DFT results

At the PBE0-D3(BJ) on r2SCAN+rVV10 geometries level, one He atom in p-OSG (SiCOH) with 2 CH3 per 3 Si (cell composition Si₂₇C₁₈O₄₅H₅₄) (at one cell's bottleneck, centred 2.95 Å from the nearest atom of the undisturbed glass, closest contact He to H 2.96 Å) (remark: not checked against measurements; the glass is a bond-switching model) shows a gas permeation barrier, taken as the maximum insertion energy along the easiest path through the glass with respect to the free gas of -0.02 eV and an E_TS − E_min for diffusion (TS: highest point of the easiest path through the glass, min: lowest-energy site) of 0.01 eV.
According to rev-vdW-DF2 on r2SCAN+rVV10 geometries, one Cl2 molecule in amorphous Si₂₈B₆P₄O₇₅ (BPSG, 3 B : 2 P : 14 Si) (at one cell's bottleneck, in a ring of 7 Si, 3 B, 1 P and 11 O atoms, centred 1.73 Å from the nearest atom of the undisturbed glass, closest contact Cl to B 2.62 Å) (remark: not checked against measurements; the glass is a bond-switching model; bonds of the glass change) has a gas permeation barrier, taken as the maximum insertion energy along the easiest path through the glass with respect to the free gas of 1.77 eV and an E_TS − E_min for diffusion (TS: highest point of the easiest path through the glass, min: lowest-energy site) of 2.17 eV.